DFT results

Formula; experiment; Functional; Remark; Result
Sb (0001) [R-3m]/PbSe (111) [Fm-3m] interface; -; r²SCAN+rVV10 with HSE06 band edges; this method failed a lab check: a barrier's change between two metals on one substrate; "electron barrier -0.03 eV; hole barrier 0.18 eV"
Pnma NiGe(101) on Pnma PbCl2(001); -; r²SCAN+rVV10 with HSE06 band edges; this method failed a lab check: a barrier's change between two metals on one substrate; electron barrier 0.80 eV
In (101)/SiO2 (111) (α-cristobalite structure) interface; -; r²SCAN+rVV10 with HSE06 band edges; -; electron barrier 2.25 eV
Ni3S2 (10-11) [R32]/CaAgP (10-10) [P-62m] interface; -; r²SCAN+rVV10 with HSE06 band edges; this method failed a lab check: a barrier's change between two metals on one substrate; "electron barrier 0.30 eV; hole barrier -0.16 eV"
Ni (111)/SiO2 (111) (α-cristobalite structure) interface; Ni on SiO2 (amorphous): Schottky barrier for electrons 3.7 eV (film, zero oxide field, internal photoemission); r²SCAN+rVV10 with HSE06 band edges; -; electron barrier 2.71 eV
Nb0.6Si0.4O2.3/GaN insulator-semiconductor interface; -; r²SCAN with hybrid band edges; "a learned potential made the glass; this method failed a lab check: barrier for electrons"; electron barrier 0.966 eV
TiO1.45N0.36/WS2 monolayer insulator-semiconductor interface; -; r²SCAN with hybrid band edges; "a learned potential made the glass; this method failed its lab check"; electron barrier 0.018 eV
CrB4 (001) [Pnnm]/ZnAs (001) [Pbca] interface; -; r²SCAN+rVV10 with HSE06 band edges; this method failed a lab check: a barrier's change between two metals on one substrate; "electron barrier 0.48 eV; hole barrier 0.43 eV"
PbI2 monolayer/NiAl (110); -; r²SCAN+rVV10 with HSE06 band edges; this method failed a lab check: a barrier's change between two contacts, against spectra; electron barrier 0.331 eV
Tm on InGaP2(001); -; r²SCAN with HSE06 band edges; "this method failed a lab check: a barrier's change between two contacts on one III–V crystal; this method failed a lab check: a barrier's change between two nitrides or other such compounds on Si or Ge; 4f levels left out"; "electron barrier 0.47 eV; hole barrier 1.27 eV"
BiOBr monolayer/RuAl (110); -; r²SCAN+rVV10 with HSE06 band edges; this method failed a lab check: a barrier's change between two contacts, against spectra; electron barrier -0.515 eV
Pnma Ni3B(010) on R-3m Ge4As2Te7(0001); -; r²SCAN+rVV10 with HSE06 band edges; this method failed a lab check: a barrier's change between two metals on one substrate; electron barrier 0.22 eV
PbI2 monolayer/CoSi2 (110); -; r²SCAN+rVV10 with HSE06 band edges; this method failed a lab check: a barrier's change between two contacts, against spectra; electron barrier 0.394 eV
TiO1.71N0.19/InGaAs2 insulator-semiconductor interface; -; r²SCAN with hybrid band edges; "a learned potential made the glass; this method failed its lab check"; electron barrier 1.414 eV
AuIn2–ZnO (10-10) interface; -; r²SCAN with HSE06 band edges; this method failed its lab check; electron barrier 0.06 eV
Cu3Al (100) [Pmmn]/BN (111)B [F-43m] interface; -; r²SCAN+rVV10 with HSE06 band edges; this method failed a lab check: a barrier's change between two metals on one substrate; "electron barrier 3.22 eV; hole barrier 2.57 eV"
TiGe2 on InGaAs2(001); -; r²SCAN with HSE06 band edges; "this method failed a lab check: a barrier's change between two contacts on one III–V crystal; this method failed a lab check: a barrier's change between two nitrides or other such compounds on Si or Ge"; electron barrier -0.17 eV
monolayer BiOI on Sb(0001); -; r²SCAN+rVV10 with HSE06 band edges; this method failed a lab check: a barrier's change between two contacts, against spectra; electron barrier -0.353 eV
Mg–Ga2AsP (001) interface; -; r²SCAN with HSE06 band edges; "this method failed a lab check: a barrier's change between two contacts on one III–V crystal; this method failed a lab check: a barrier's change between two nitrides or other such compounds on Si or Ge"; "electron barrier 1.06 eV; hole barrier 0.75 eV"
amorphous Ti0.8B0.2O1.9 on GaN; -; r²SCAN with hybrid band edges; "a learned potential made the glass; this method failed a lab check: barrier for electrons"; electron barrier 0.942 eV
Pnma PtSi(100) on P3121 GeO2(10-10); -; r²SCAN+rVV10 with HSE06 band edges; this method failed a lab check: a barrier's change between two metals on one substrate; "electron barrier 1.37 eV; hole barrier 4.07 eV"
P-6m2 TaN(10-10) on I-43d Bi4Si3O12(110); -; r²SCAN+rVV10 with HSE06 band edges; this method failed a lab check: a barrier's change between two metals on one substrate; electron barrier 1.54 eV
Pd (111)/SiO2 (111) (α-cristobalite structure) interface; Pd on SiO2 (amorphous): Schottky barrier for electrons 4.2 eV (film); r²SCAN+rVV10 with HSE06 band edges; -; electron barrier 3.20 eV
NbSe3 (001) [P2_1/m]/GeAsSe (001) [Pnna] interface; -; r²SCAN+rVV10 with HSE06 band edges; this method failed a lab check: a barrier's change between two metals on one substrate; "electron barrier 1.41 eV; hole barrier 0.80 eV"